Simulation summary

- Ta10MoW in C2/m, +1.5% biaxial strain in the (001) plane, other dimensions held: DFT (LDA) calculated bandgap energy 0.0 eV
- Sr₂AgO₂Cl in R3̄m, no. 166: LAK calculated bandgap energy 3.4 eV
- IrRhZn₄Si₂ in P6̄m2, no. 187: DFT-PBEsol calculated bandgap energy 0.0 eV
- BaPt₄O₈ in R3̄m, no. 166: AM05+U (remark: doubtful: a missing or small moment may come from starting with too little spin, or none) calculated bandgap energy 0.0 eV
- Rh3PtAl4 in Pmmm, at 1.5 GPa: DFT-HSE06 calculated bandgap energy 0.0 eV
- BeSnPAs in Cc: TASK calculated bandgap energy 1.2 eV
- Na2LiInBr2Cl4 in P1: vdW-DF-cx calculated bandgap energy 3.3 eV
- Ca₃MgF₈ in Immm, no. 71, on the lattice of MgCd3F8: DFT-HSE06 calculated bandgap energy 9.1 eV